compound & symmetry & case & functional & remark & result \\
\hline
gaseous NiCpF & - & name: (cyclopentadienyl)fluoronickel & binary-encounter-Bethe (BEB) theory on Hartree-Fock orbitals with an ωB97M-V threshold & not checked against measurements; its ionization threshold is unsure; Hartree-Fock's electronic state may differ from DFT's & total electron-impact ionization cross section at 70 eV 12.8 Å²; total electron-impact ionization cross section at 100 eV 13.0 Å²; total electron-impact ionization cross section at 200 eV 11.1 Å²; total electron-impact ionization cross section at 500 eV 7.06 Å²; total electron-impact ionization cross section at 1000 eV 4.44 Å² \\
Si4O5N2 on Si(001) & - & Si atom (bonded to 3 O at 1.61 to 1.63 Å and 1 N at 1.71 Å; 5.3 Å into the amorphous Si4O5N2 from the interface) in a stack & r2SCAN ΔSCF on HSE06 geometries & atoms' shifts narrowly missed their lab check; one small model of the interface; the frozen core made Si's shifts 12% too large in test molecules; includes this model's interface dipole & core-level Si 2p binding-energy shift (relative to the mean line inside the Si) 3.66 eV \\
amorphous In-Ga-Zn-O (In:Ga:Zn = 1:1:2) & - & H atom (neighbours Ga at 1.61 Å (which has 3 O), Ga at 1.79 Å (4 O); nearest O at 2.48 and 2.49 Å) at an O vacancy holding one H (charge 0; as H on metal; the missing O was bonded to 2 Ga and 1 Zn; nearest metals In at 1.9 Å, Zn at 2.2 Å, Ga at 2.7 Å, In at 3.0 Å and Ga at 3.1 Å) & HSE06 on r2SCAN geometries & a learned potential made the glass; it may ionize in a larger cell; this form is never the stable one in HSE06 & net s spin on the atom (in its PAW sphere) 0.001 electrons \\
Cl substituting for Ti at the coincidence interface of C54 TiSi2(001) with Ti-terminated TiN(111) & - & one solute per 1.38 nm² of interface, 7:19 surface-cell match, rotation angle 4.2°, TiN under -3.1% and -3.6% in-plane strain, a shortest, c longest & RPBE & not checked against measurements; an idealized interface, with no sites tried inside the TiN; the host has moments that may be an artifact; the interface was relaxed in a higher electronic state; the solute relaxes over 1 Å off that site & segregation energy from a substitutional site in bulk TiSi2 (negative if bound) (most stable site) -3.63 eV \\
InGaZnO4 & P2/m & Rh on Ga's site, with its cations ordered, in its lowest form at each charge & HSE06 & not checked against measurements & transition level above valence band (+2/+1) 0.62 eV; pressure coefficient of the transition level's height above the valence band (+2/+1) -20 meV/GPa; pressure coefficient of the transition level's depth below the conduction band (+2/+1) 43 meV/GPa \\
baddeleyite-type hafnium dioxide & - & point defect N$_\text{i}$, charge +2, spin 1/2, about C1 symmetry, nucleus: Hf with 7 O at 2.06 to 2.27 Å and 1 N at 2.40 Å, 2.4 Å from the atom with the most spin & PBEsol on HSE06 geometries & - & net spin on the atom (in its Voronoi cell) -0.006 electrons \\
amorphous SiO2 with 4.1 OH per nm² & - & reaction O-H* + AlCl3 → O-AlCl2* + HCl at a full inhibitor layer of (dimethylamino)trimethylsilane (bound by SiMe3(NMe2) + H* → SiC3H9* + C2H7N; 2.8 per nm²), 1.45 nm² cell, gas at 10 Pa & transition-state theory on HSE06-D3(BJ)//r2SCAN+rVV10 & not checked against measurements; one patch of a glass that a learned potential made; the slab has a lower form; with estimated vibrations & log10 of the rate constant of the reaction from the adsorbed state in s⁻¹ (250 °C) -0.7 \\
P2O5-SiO2 glass with an atomic ratio Si:P of 8:1 (model composition Si$_{32}$P$_4$O$_{74}$) & - & reaction Si-O + NH3 → Si-NH2 + H-O of one molecule with one Si-O bond, attack on Si bonded to 4 O, cleaving one typical 1.62 Å bond to O that bridges 2 Si at 131° & r2SCAN+rVV10 & not checked against measurements; the glass is a bond-switching model & energy of the molecule beside the bond before it reacts (relative to the free gas and the empty glass) -0.29 eV \\
Ga(NH$_2$)$_2$(g) dissociating to Ga(NH$_2$)(g) and NH$_2$(g) & - & - & PBE0-D3(BJ)//ωB97X-D3(BJ) & not checked against measurements & bond dissociation energy at 0 K 1.64 eV \\
Ba-substituted polar orthorhombic HfO$_2$ with Ba on 3.12% of cation sites and 1.56% of the O sites vacant to compensate it & - & (111) film biaxially strained by +2%, one Hf$_{31}$BaO$_{63}$ SQS, P reversal in 32 f.u., lowest path found, path unconstrained & HSE06 on r2SCAN+rVV10 geometries & - & calculated band gap (at the transition state) 5.77 eV \\
amorphous Ga-Zn oxide (Ga:Zn = 1:1) & - & O atom (neighbours Ga at 1.85 Å (which has 3 O), Zn at 1.88 Å (3 O), Zn at 1.92 Å (4 O); 3.3 Å from the defect) at an O vacancy (charge +1; the missing O was bonded to 3 Ga; nearest metals Ga at 1.9 Å, Ga at 2.3 Å, Zn at 2.8 Å, Ga at 3.0 Å and Zn at 3.4 Å) & r2SCAN & a learned potential made the glass; this form is never the stable one in HSE06 & net s spin on the atom (in its PAW sphere) 0.007 electrons; net p spin on the atom (in its PAW sphere) 0.051 electrons \\
m-zirconium oxide & - & point defect O$_\text{i}$, charge +1, spin 1/2, about C1 symmetry, nucleus: O with 1 O at 1.36 Å and 3 Zr at 2.19 to 2.79 Å, part of the defect and with the most spin & r2SCAN on HSE06 geometries & this charge is never the stable one; the sign means little, as η is near 1 & quadrupole coupling eQVzz/h of ¹⁷O 13.6 MHz \\
the transition state of the gas-phase silylation NbCl5 + SiH2Cl2 → Nb(SiHCl2)Cl4 + HCl & - & singlet path & ωB97X-D3(BJ) & - & Nb-Cl distance (breaking bond) 2.74 Å; Nb-Cl Mayer bond order (breaking bond) 0.54; H-Si distance (breaking bond) 1.82 Å; H-Si Mayer bond order (breaking bond) 0.23; Nb-Si distance (forming bond) 2.72 Å; Nb-Si Mayer bond order (forming bond) 0.66 \\
single Ru adatom on a pseudomorphic Co monolayer on Ru(0001) & - & - & RPBE & not checked against measurements; the adatom is metastable, as it's lower once it enters or rearranges the surface; it's partly embedded in the top layer; functionals disagree on its spin; the added element's arrangement is assumed & barrier for exchange with a surface atom 0.359 eV \\
Al adsorbed on free-standing monolayer 1T-ZrS$_2$ & - & - & HSE06 & a further charge may be stable & highest stable charge 2 e; lowest stable charge 0.00 e \\
Al-on-Ga substitutional defect near the amorphous Al$_2$O$_3$/amorphous InGaZnO$_4$ heterointerface & - & 6.3 angstroms inside the InGaZnO$_4$ (amorphous) from interface 1 & r2SCAN & one site in one model; shallow levels aren't counted & stable charge across the gap of amorphous InGaZnO4 0.00 e \\
water attack on BF$_2$–OSi(OH)$_3$ with B–O bond rupture in the aqueous phase (molecular model of borosilicate glass) & - & +3 explicit H2O, pure H2O, associative & r2SCAN-D4/SMD//B3LYP-D4 & this method missed its lab check; the change with temperature is unreliable & log10 of the Eyring rate per bond in s⁻¹ (80 °C, in pure water) 6.2; log10 of the Eyring rate per bond in s⁻¹ (160 °C, in pure water) 7.6 \\
N vacancy near the interface of Si$_3$N$_4$ on polar GaN surfaces & - & N-face (000$\bar{1}$) GaN/a-Si$_3$N$_4$ interface 2, site 5.3 Å into the Si$_3$N$_4$, bonded to 3 Si & r2SCAN & one site in one model; includes a wider rearrangement of the stack; the defect moves or rebonds away from this site; not converged with the cell's size; the same calculation in HSE06 missed its lab check & transition level above valence band of GaN (+3/+1) 1.02 eV \\
reaction RuH(PF$_3$)$_4$* → RuH(PF$_3$)$_3$* + PF$_3$* on Ru/Si-terminated CsCl-type RuSi(110) & - & - & harmonic transition-state theory on optB88-vdW//rev-vdW-DF2 & the same calculation in rev-vdW-DF2 missed its lab check on barriers; no saddle was found on the path & log10 of the forward rate constant in s⁻¹ (200 °C) 11.5; log10 of the forward rate constant in s⁻¹ (300 °C) 11.9; log10 of the forward rate constant in s⁻¹ (400 °C) 12.2; log10 of the backward rate constant in s⁻¹ (300 °C, per site at unit coverages) -7.9 \\
a single W adatom on Cu(100) with Sn in a quarter of its top layer & - & - & transition-state theory on RPBE with r2SCAN+rVV10's prefactor & not checked against measurements; the adatom is metastable, as it's lower once it enters or rearranges the surface; the added element's arrangement is assumed & rate per path of hopping in the easiest direction (25 °C) 660000 s⁻¹; rate per path of hopping in the easiest direction (100 °C) 1.3e+07 s⁻¹; rate per path of hopping in the easiest direction (250 °C) 3.7e+08 s⁻¹; rate per path of hopping in the easiest direction (400 °C) 2.4e+09 s⁻¹ \\
H$_2$O$_2$ adsorbate on the Ti-terminated face of bare TiN(111) & - & coverage 1.08 per nm², reacted: split into 2 × OH (on Ti), 1 O-O bond opened & RPBE & the slab's magnetism is unchecked & shortest bond from adsorbate O to surface Ti 2.15 Å \\
breakdown of Mo(CO)2(NO) already adsorbed on molybdenum (321) into Mo(CO)2* and NO* & - & - & RPBE//rev-vdW-DF2 & this method puts whole depositions too far uphill & reaction energy (each species adsorbed separately) -0.20 eV \\
O interstitial in amorphous In-Zn-O (In:Zn = 1:3) & - & at a site where it rests at charge 0 as a peroxide ion, with O bonded to Zn at 1.94 Å, Zn at 2.09 Å, In at 2.42 Å, and O bonded to Zn at 2.01 Å, In at 2.16 Å, Zn at 2.50 Å, Fermi level at the conduction band minimum, against ½O2 & HSE06 (relaxed in HSE06) & a learned potential made the glass; not checked against measurements, and a related check on crystals missed; one site in one model & formation energy (charge 0) 0.89 eV; formation energy (charge -1) 0.75 eV; formation energy (charge -2) 0.14 eV \\
pre-reaction complex of the gas-phase protolysis MoF$_5$ + HCl → MoClF$_4$ + HF & - & S = 1/2 & PBE0-D3(BJ)//ωB97X-D3(BJ) & not checked against measurements & enthalpy at 298 K relative to the separated reactants -22.4 kJ/mol \\